First-principles data

| Formula | Symmetry | System | Theory | Result | expt. |
|---|---|---|---|---|---|
| Na2IrF6 (disodium hexafluoroiridate) | P4_2/mnm | - | r2SCAN meta-GGA | V/N 13.9 Å^3/atom | - |
| BaCuAl6 | P4/mmm | - | r2SCAN meta-GGA | V/N 20.4 Å^3/atom | - |
| Th2Zn17-type Gd2Co17 | - | - | r2SCAN meta-GGA | interband part of Im ε(ω) at a photon energy of 0.5 eV 122; interband part of Im ε(ω) at a photon energy of 0.75 eV 68; interband part of Im ε(ω) at a photon energy of 1 eV 46; interband part of Im ε(ω) at a photon energy of 1.25 eV 34; interband part of Im ε(ω) at a photon energy of 1.5 eV 26; interband part of Im ε(ω) at a photon energy of 2 eV 21 | - |
| MgCo2Al3 | P4/mmm | - | r2SCAN meta-GGA | mean net atomic charge of Mg from Bader analysis 1.48 e; mean net atomic charge of Co from Bader analysis -2.29 e; mean net atomic charge of Al from Bader analysis 1.03 e | - |
| Ca4Pd4Sn3 | C2/c | 119Sn Mössbauer resonance | r2SCAN meta-GGA | mean isomer shift δ with respect to CaSnO3 or SnO2 1.73 mm/s | - |
| C21H14N4 | P-1 | - | r2SCAN+rVV10 | C 2p orbital occupancy per atom 2.7; centroid of the occupied C 2p PDOS (E_VBM = 0) -4.86 eV; H 1s orbital occupancy per atom 0.7; centroid of the occupied H 1s PDOS (E_VBM = 0) -5.33 eV; N 2p orbital occupancy per atom 3.4; centroid of the occupied N 2p PDOS (E_VBM = 0) -3.87 eV | - |
| Mn4Co11Ge5 | R-3m | - | r2SCAN meta-GGA | Mn 3d orbital occupancy per atom 5.8; occupied Mn 3d band center relative to the Fermi level -2.49 eV; Co 3d orbital occupancy per atom 7.9; occupied Co 3d band center relative to the Fermi level -2.29 eV; Ge 4s orbital occupancy per atom 1.4; occupied Ge 4s band center relative to the Fermi level -10.18 eV | - |
| CuPtSbSe3 | P2_12_12_1 | - | r2SCAN meta-GGA | G 22.5 GPa; modulus of elasticity in tension 58.9 GPa; Poisson's coefficient ν 0.31; mass per unit volume 7.64 g/cm³; incompressibility K 50.1 GPa; universal anisotropy index A^U 0.76 | - |
| CaInSn4 | Cmmm | - | r2SCAN meta-GGA | interband part of Im ε(ω) at a photon energy of 3 eV 12; interband part of Im ε(ω) at a photon energy of 5 eV 2.8 | - |
| Na2PuO4 | Pbam | - | r2SCAN meta-GGA | nearest-neighbour bond length d(Pu–O) 1.88 Å; nearest-neighbour bond length d(Na–O) 2.33 Å | - |
| V4GeC2As | P-6m2 | - | r2SCAN meta-GGA | position of the reflectivity dip 420 nm; R at the reflectance dip 38 % | - |
| BiSeBr (bismuth selenide bromide) | Pnma | - | r2SCAN meta-GGA | non-SOC r2SCAN band gap 1.89 eV | optical gap = 1.54 eV (light polarised E perpendicular to c) |
| BaZr2N3 | Immm | - | r2SCAN meta-GGA | unscreened intraband plasma energy 3.12 eV; smallest eigenvalue of the unscreened plasma frequency tensor 2.60 eV; energy of the lowest plasmon mode 12.80 eV; solar absorptance of an opaque sample 69 %; visible transmittance T_vis at a film thickness of 10 nm 74 %; width of the hyperbolic region 0.00 eV | - |
| ordered Ni3In0.5Al0.5 | P4/mmm | - | r2SCAN meta-GGA | optical absorption per unit volume of a small spherical particle in water between 400 and 700 nm 19 μm²/μm³; optical absorption per unit volume of a small spherical particle in water between 700 and 1350 nm 3.3 μm²/μm³ | - |
| Na2LiPuCl6 | R3 | - | r2SCAN+rVV10 shifted to the HSE06 gap | direct absorption edge (α = 1 μm⁻¹) 6.03 eV; calculated absorption onset relative to the band gap 2.33 eV; direct absorption edge (α = 10 μm⁻¹) 6.28 eV; optical absorption coefficient for vertical transitions at a wavelength of 589 nm 0.00 per μm; η_max of an ideal 0.5 μm thick solar cell (direct transitions only) 0.1 % | - |
| Zr2Pd9Te | P4/mmm | - | r2SCAN meta-GGA | V/N 16.3 Å^3/atom | - |
| Li3MnV4O12 | P1 | - | r2SCAN+U | V/N 12.3 Å^3/atom | - |
| AuSbTe | C2/c | - | r2SCAN+rVV10 | Au 5d orbital occupancy per atom 9.6; centroid of the occupied Au 5d PDOS (E_VBM = 0) -4.68 eV; Sb 5s orbital occupancy per atom 1.8; centroid of the occupied Sb 5s PDOS (E_VBM = 0) -9.01 eV; Sb 5p orbital occupancy per atom 3.2; centroid of the occupied Sb 5p PDOS (E_VBM = 0) -3.25 eV | - |
| In2VO5 | Cmcm | - | r2SCAN+U | O 2p orbital occupancy per atom 4.9; centroid of the occupied O 2p PDOS (E_VBM = 0) -3.36 eV | - |
| CuNi9O10 | P-1 | - | r2SCAN+U | V/N 9.2 Å^3/atom | - |
| Mg6SnO8 | Fm-3m | - | r2SCAN meta-GGA | electron density-of-states effective mass 0.36 m_0; N_c at 300 K 5.5e+18 per cm³; energy offset of the second conduction band from the first 3.38 eV; m_h* 2.4 m_0; m_dh* 11 m_0; N_V (300 K) 9.7e+20 per cm³ | - |
| RbGeBr3 (rubidium germanium tribromide) | Pna2_1 | - | r2SCAN+rVV10 | pressure coefficient of the band gap dE_g/dP -441 meV/GPa; calculated band-gap deformation potential dE_g/d ln V 5.90 eV; calculated slope of the minimum direct gap vs. ln(V/V_0) 5.90 eV; incompressibility K 13.4 GPa | - |
| K2Be2SnF8 | R-3m | - | r2SCAN meta-GGA | K 3p orbital occupancy per atom 6.0; centroid of the occupied K 3p PDOS (E_VBM = 0) -10.87 eV; Sn 5s orbital occupancy per atom 1.8; centroid of the occupied Sn 5s PDOS (E_VBM = 0) -2.79 eV; Sn 5p orbital occupancy per atom 0.6; centroid of the occupied Sn 5p PDOS (E_VBM = 0) -3.79 eV | - |
| Nb2Ru2Zn | Cmcm | - | r2SCAN meta-GGA | mean net atomic charge of Nb from Bader analysis 0.92 e; mean net atomic charge of Ru from Bader analysis -0.95 e; mean net atomic charge of Zn from Bader analysis 0.05 e | - |